When epsilon-Bi2O3 (biaxially strained by -1.5% in the (100) plane) is calculated with PBEsol (remark: without LO-TO splitting), the top optical phonon is 588 cm-1. When AlAsIn2Sb2 (space group P3m1, trigonal) (biaxially strained by +1% in the (0001) plane) is calculated with PBEsol (remark: without LO-TO splitting), the top optical phonon is 334 cm-1. We ran SevenNet-0 (machine-learned potential) on AlPd3Pt4 (space group I4/mmm, tetragonal) (remark: without LO-TO splitting) and found that its top optical phonon is 177 cm-1. We ran HSE06+D3 on CaOCl (space group C2/m) (remark: without LO-TO splitting) and found that its top optical phonon is 956 cm-1. When PbSiS2Se2 (space group C2) is calculated with LDA (remark: doubtful: it relaxed to a cell whose proportions differ from the given one's by over 8%; without LO-TO splitting), the top optical phonon is 530 cm-1. We ran MACE-MPA-0 (machine-learned potential) on CuHg2InSe4 (space group Cm, monoclinic) (remark: without LO-TO splitting) and found that its top optical phonon is 183 cm-1. When Al3CoNiRu (space group P4mm, tetragonal) (+2% biaxial strain in (110), no Poisson relaxation) is calculated with r2SCAN (remark: without LO-TO splitting), the top optical phonon is 377 cm-1. When Ir3LaPt2 (space group P6/mmm, hexagonal) is calculated with PET-OMat-S (machine-learned potential) (remark: without LO-TO splitting), the top optical phonon is 208 cm-1. When CoFeTa4 (space group I422, tetragonal) is calculated with EAM (force field) (remark: without LO-TO splitting), the top optical phonon is 304 cm-1. When InSb2O4Br (space group P4/mmm) is calculated with HSE06 (remark: without LO-TO splitting), the top optical phonon is 582 cm-1. When Al2GaN3 (space group P4/nmm, tetragonal) (biaxially strained by -1.2% in the (110) plane) is calculated with PBEsol (remark: without LO-TO splitting), the top optical phonon is 819 cm-1. We ran PBEsol on Cd2SeTe (space group I-42d, tetragonal) (remark: without LO-TO splitting) and found that its top optical phonon is 182 cm-1. We ran HISS on MgCu2Ga (space group P4/mmm) (+1.2% shear strain between [100] and [001]) (remark: without LO-TO splitting) and found that its top optical phonon is 294 cm-1. We ran r2SCAN on Na2CuPS4 (space group I-4) (on the lattice of Ag2CuPS4) (remark: without LO-TO splitting) and found that its top optical phonon is 548 cm-1. When RbK4AuSb2 (space group R-3m) is calculated with r2SCAN (remark: without LO-TO splitting), the top optical phonon is 168 cm-1. When IrMoO6Ru (space group P3m1, trigonal) (biaxially strained by -0.5% in the (0001) plane) is calculated with PET-OMat-S (machine-learned potential) (remark: without LO-TO splitting), the top optical phonon is 596 cm-1. When Ge2MgP4Zn (space group I-4, tetragonal) is calculated with r2SCAN (remark: without LO-TO splitting), the top optical phonon is 405 cm-1. When As2CdLi2Zn (space group R3m, rhombohedral) is calculated with PBEsol (remark: without LO-TO splitting), the top optical phonon is 345 cm-1. We ran PBEsol on orthorhombic SSn (space group Pnma, orthorhombic) (under 2 GPa pressure) (remark: without LO-TO splitting) and found that its top optical phonon is 278 cm-1. When P3Y2Zr (space group I4/mmm, tetragonal) is calculated with r2SCAN (remark: without LO-TO splitting), the top optical phonon is 334 cm-1. We ran HSE06 on MnSnZn (space group P4/nmm, tetragonal) (at the lattice parameters of MgMnSn) (remark: without LO-TO splitting) and found that its top optical phonon is 158 cm-1. We ran PBEsol on Al5GaP5Sb (space group P3m1, trigonal) (remark: without LO-TO splitting) and found that its top optical phonon is 450 cm-1. When AlAu5 (space group Cmmm, orthorhombic) is calculated with EAM (force field) (remark: without LO-TO splitting), the top optical phonon is 210 cm-1. When AlBiGaSb (space group Cc, monoclinic) is calculated with r2SCAN (remark: without LO-TO splitting), the top optical phonon is 309 cm-1.